Simulation summary

## InGa2Sn3 in Pn-3m
r²SCAN results
spectral position of the reflectivity minimum: 430 nm
reflectance at the dip: 71 %

## Hf4SiC2As in P-6m2
r²SCAN results
spectral position of the reflectivity minimum: 410 nm
reflectance at the dip: 41 %

## lanthanum diarsenide (LaAs2) in Cmce
r²SCAN+rVV10 results
spectral position of the reflectivity minimum: 440 nm
reflectance at the dip: 34 %

## V2CoAl in I4/mmm
r²SCAN results
spectral position of the reflectivity minimum: 740 nm
reflectance at the dip: 55 %